Computed values

formula  theory  work of separation [J/m²]  shortest distance across [Å]  interface dipole [eV]
Sr3P2O8 (01-12) on InAs (110)  r2SCAN+rVV10  0.49  2.20  -0.93